| Formula | Symmetry | System | Method | Remark | Result |
|---|---|---|---|---|---|
| h-boron nitride | - | N_B–Be_B center, at the measured lattice, charge +1 | r2SCAN | - | Bader charge of N (one atom 2.7 Å from the defect's centre) -2.25 e; Bader charge of B (mean over 3 atoms 3.3 Å from the defect's centre) 2.22 e; Bader charge of B (one atom 3.4 Å from the defect's centre) 2.23 e; Bader charge of B (mean over 2 atoms 3.8 Å from the defect's centre) 2.22 e; Bader charge of N (one atom 4.0 Å from the defect's centre) -2.21 e |
| bare β-Si3N4(0001) | - | surface N atom (bonded to 2 Si, and to C of the adsorbate; 0.3 Å below the adsorbate-free surface's top heavy atom) beside intact adsorbed hexafluorobutadiene, coverage 0.67 per nm² | r2SCAN on r2SCAN+rVV10 geometries | the surface is metastable, as it has a lower form; at best metastable, as a reacted form is lower | Bader charge of N (ground state) -1.89 e; Bader charge of N (with the core hole, counting its charge) -1.51 e |
| bare GaN(10-10) | - | surface N atom (bonded to 3 Ga, and to Cl of the adsorbate; level with the adsorbate-free surface's top heavy atom) beside reacted Cl2 (split into Cl (on N) and Cl (on Ga)), coverage 1.01 per nm² | r2SCAN on r2SCAN+rVV10 geometries | other products may be lower | Bader charge of N (ground state) -1.11 e |
| hydroxyl-terminated wurtzite ZnO(0001) with bridging OH at a surface density of 5.6 nm⁻² | - | N atom (in C8H24N4Ta; bonded to 2 C and Ta; N-C 1.45 Å, N-Ta 2.03 Å) of the adsorbed product of the step O-H* + Ta(NMe2)5 → O-Ta(NMe2)4* + HNMe2, coverage 0.92 per nm² | r2SCAN on r2SCAN+rVV10 geometries | the slab has an unscreened polarization field; the product may have lower forms | Bader charge of N (ground state) -1.25 e; Bader charge of N (with the core hole, counting its charge) -1.19 e; adsorbate's gain of Bader electrons with the core hole (which overstates the charge transfer) 0.22 |
| wurtzite aluminum nitride | P6_3mc | Si_Al–Ga_Al center, charge +1 | r2SCAN | - | Bader charge of N (one atom 1.1 Å from the defect's centre) -2.22 e; Bader charge of N (mean over 2 atoms 2.4 Å from the defect's centre) -2.39 e; Bader charge of N (mean over 2 atoms 2.5 Å from the defect's centre) -2.21 e; Bader charge of Al (one atom 2.6 Å from the defect's centre) 2.41 e; Bader charge of N (one atom 3.2 Å from the defect's centre) -2.39 e; Bader charge of N (one atom 3.3 Å from the defect's centre) -2.20 e |
| O-precovered Ru(0001) (0.25 ML, hcp sites, 2×2) | - | N atom (bonded to 2 C and Hf; one of 2 alike) of intact adsorbed Hf(NEtMe)4, coverage 0.57 per nm² | r2SCAN on r2SCAN+rVV10 geometries | - | Bader charge of N (ground state) -1.31 e; Bader charge of N (with the core hole, counting its charge) -1.20 e; adsorbate's gain of Bader electrons with the core hole (which overstates the charge transfer) 0.49; range of the initial-state N 1s shifts over the like atoms (highest less lowest) 0.29 eV |
| hydroxylated m-ZrO2(-111) slab with 4.5 bridge-bonded OH per nm² of surface | - | N atom (bonded to 2 C and Hf) of intact adsorbed HfCp(NMe2)3, coverage 0.75 per nm² | r2SCAN on r2SCAN+rVV10 geometries | partly dissociated, with a bond stretched by over 18%; at best metastable, as a reacted form is lower; a bond of the surface opens | Bader charge of N (ground state) -1.28 e; Bader charge of N (with the core hole, counting its charge) -1.20 e; adsorbate's gain of Bader electrons with the core hole (which overstates the charge transfer) 0.19 |
| TaN(100) (cubic, clean, distorted) | - | N atom (bonded to 2 C and Zr) of intact adsorbed Zr(NEtMe)4, coverage 0.65 per nm² | r2SCAN on r2SCAN+rVV10 geometries | the thin slab distorts; the surface is metastable, as it has a lower form; the hole is probably overscreened in this small cell; a charge-transfer final state, so the main line may lie higher | Bader charge of N (with the core hole, counting its charge) -1.20 e; adsorbate's gain of Bader electrons with the core hole (which overstates the charge transfer) 0.70 |